FeCo3Ni4 (space group Immm, no. 71), +1.6% (100) biaxial strain by GGA-PBEsol -> net spin moment 1.25 Bohr magnetons per atom
La2NiFeSi4 (space group Amm2) by N12 -> net spin moment 0.09 Bohr magnetons per atom
SrFeRuO6 (space group P312) by HSE (remark: doubtful) -> net spin moment 0.00 Bohr magnetons per atom
ordered NbMnRuAl0.75Ga0.25 (space group P-43m, no. 215) by MS-PBEl -> net spin moment 0.25 Bohr magnetons per atom
RbCr5S8 (space group C2/m, no. 12), +1% (001) biaxial strain by AM05 -> net spin moment 1.07 Bohr magnetons per atom
TiCu7 (space group Fm-3m, no. 225) by optB86b-vdW -> net spin moment 0.08 Bohr magnetons per atom
Ti2ReSe2Te4 (space group P3m1, no. 156) by r²SCAN+rVV10 -> net spin moment 0.09 Bohr magnetons per atom
Ca2MnN3 (space group P-1, no. 2) by HSE -> net spin moment 0.00 Bohr magnetons per atom
TiAg5 (space group Cmmm, no. 65) by LDA -> net spin moment 0.18 Bohr magnetons per atom
Fe5Mn3 (space group I4/mmm) by PBEsol+SOC -> net spin moment 1.79 Bohr magnetons per atom
LiTmS2 (space group R-3m, no. 166) by HSE -> net spin moment 0.50 Bohr magnetons per atom
CoAgCu2 (space group Pmm2) by GGA-PBEsol -> net spin moment 0.41 Bohr magnetons per atom
Rb3CrTe4 (space group I-43m, no. 217) by LDA -> net spin moment 0.13 Bohr magnetons per atom
Co3CuSn4 (space group P3m1, no. 156) by r²SCAN+rVV10 -> net spin moment 0.64 Bohr magnetons per atom
Mn2BiSb3 (space group Fmm2, no. 42), using the Ti2BiSb3 cell parameters by MS1 -> net spin moment 1.16 Bohr magnetons per atom
Fe6CN2 (space group P-31m, no. 162), P = 5 GPa by HSE (remark: doubtful: the run may have ended in a false, metastable or unconverged electronic or spin state) -> net spin moment 1.65 Bohr magnetons per atom